DFT results

Formula	Symmetry	Method	Remark	Energy relative to the composition-weighted average of Ca₃La₂ and Mg₃La₂ in their R3̄m forms [meV/atom]
Ca₅MgLa₄	P2/m	PBEsol	doubtful: the cell and its end members may not have kept one structure	-1.624